{"compound": "tungsten digermanide (WGe₂)", "space_group": "Pnma, #62", "system": "(0 0 1) facet", "method": "r2SCAN meta-GGA", "work function φ [eV]": 4.72}
{"compound": "zirconium ruthenium oxide Zr₆RuO", "space_group": "P1̄, #2", "method": "r2SCAN meta-GGA", "formation enthalpy [eV/atom]": -0.89}